Simulation summary

* non-crystalline Si<sub>3</sub>N<sub>4</sub> with 4.3 surface NH<sub>2</sub> and 4.3 surface NH per square nanometer, reaction N-H* + HfCp(NMe2)3 → N-Hf(C5H5)(NMe2)2* + HNMe2 (HfCp(NMe2)3 = (cyclopentadienyl)tris(dimethylamido)hafnium) at a full inhibitor layer of octylphosphonic acid (bound by OctPO3H2 + NH2* → PC8H18O3* + NH3; 4.3 per nm²), 10 Pa gas pressure, 1.16 nm² cell: transition-state theory on rev-vdW-DF2//r2SCAN+rVV10 (remark: not checked against measurements; from a constrained structure, not a true saddle; its edge-sharing tetrahedra may be unusually reactive; one patch of a glass that a learned potential made; other bonds change too; the slab has a lower form; with estimated vibrations) common logarithm of the forward reaction rate coefficient (per second, from the adsorbed state) at 250 °C -131.4
* a-HfO<sub>2</sub> (6.7 OH/nm²), reaction O-[C3H9Si]* + Hf(OiPr)4 → O-Hf(OiPr)3* + [C3H9Si]OiPr (Hf(OiPr)4 = tetraisopropoxohafnium) at a full inhibitor layer of (dimethylamino)trimethylsilane (bound by SiMe3(NMe2) + H* → SiC3H9* + C2H7N; 2.5 per nm²), 10 Pa gas pressure, 1.19 nm² cell: transition-state theory on rev-vdW-DF2//r2SCAN+rVV10 (remark: not checked against measurements; crowded by its periodic images; one patch of a glass that a learned potential made; with estimated vibrations) common logarithm of the forward reaction rate coefficient (per second, from the adsorbed state) at 250 °C -4.1